DFT results

Formula & Symmetry & System & Method & Remark & Result \\
\hline
B$_{2}$MnW$_{2}$ & P4/mbm & iron substitutional on manganese, on 1 of 6 sublattice sites & LDA & not the ground state & density of electronic states g(E) within roughly 0.4 eV on either side of the Fermi level 0.607 states/eV per atom; spin polarization P close to the Fermi level 13.46 %; total magnetization of the cell 10.64 μ_B; largest on-site spin moment 1.625 μ_B \\
MoRu$_{5}$Ta$_{2}$W$_{2}$ & P2/m & - & mBEEF & - & density of electronic states g(E) within roughly 0.4 eV on either side of the Fermi level 0.620 states/eV per atom \\